Formula  Symmetry  Method  Magnetic moment per atom [Bohr magnetons per atom]
MnCoSi2  P2_1, no. 4  DFT (r2SCAN)  0.5
Mn2IBrCl2  R3m, no. 160  r2SCAN+U+rVV10  0.0
FeCo2Pt  P4/mmm, no. 123  DFT (r2SCAN)  1.8
TcSi  P2_13, no. 198  DFT (r2SCAN)  0.0